First-principles data

Q: What does r²SCAN+SOC give for CsC2N5 (#15) (remark: doubtful)?
A: The mean electron mass is 5.14 m_e.